compound	symmetry	functional	result
(101)-oriented orthorhombic Li₁₀Au₃Zn₄GaAl₂As₁₀ surface	C222	r2SCAN	surface formation energy 0.51 J/m²
(116)-oriented tetragonal Ta₈MoGa₂Sn surface	P4₂/mmc	r2SCAN	E_vac − EF 3.99 eV